Simulation summary

hybrid DFT (HSE06) gives cesium strontium iodide [Cmcm] a theoretical minimum vertical gap between the valence and conduction bands of 4.91 eV, a theoretical E_g (with SOC) of 4.43 eV and a theoretical minimum vertical band gap in the presence of SOC of 4.63 eV.

hybrid DFT (HSE06) predicts that the francium rubidium oxide FrRbO2 [C2/c] has a theoretical minimum vertical gap between the valence and conduction bands of 3.02 eV, a theoretical E_g (with SOC) of 2.99 eV and a theoretical minimum vertical band gap in the presence of SOC of 2.99 eV.

DFT (r2SCAN) gives La3Au2O [C2/c] a theoretical VBM–CBM gap of 0.00 eV.

DFT (r2SCAN) predicts that As3P2Sc6Sn [C2/m] has a minimum scandium–arsenic bond distance d_min of 2.64 angstrom, a minimum scandium–phosphorus bond distance d_min of 2.65 angstrom and a minimum scandium–tin bond distance d_min of 2.86 angstrom.